compound; symmetry; case; functional; result
As2 Ga2 In3 P3; No. 160; -; SevenNet-0 (machine-learned potential); lowest optical-branch frequency at the BZ center (negative for an imaginary mode) 32.99 1/cm
Y4In3GaSe2 (yttrium indium gallium selenide); No. 6; -; r²SCAN; "average distance from Ga to its 3 nearest neighbors 2.614 Å; average distance from In to its 3 nearest neighbors 2.687 Å"
Ba2 Er1 O6 Sb1; No. 225; -; LDA+U; net magnetization 0.30 μB per atom
Er-Cu-Zn compound ErCu4Zn; No. 216; in the unit cell of ScCu4Zn; HISS; "N(E) within ~0.2 eV of EF 0.350 states/eV per atom; spin polarization near the Fermi level -0.34 %; maximum spin magnetic moment on a single atom 3.019 μB"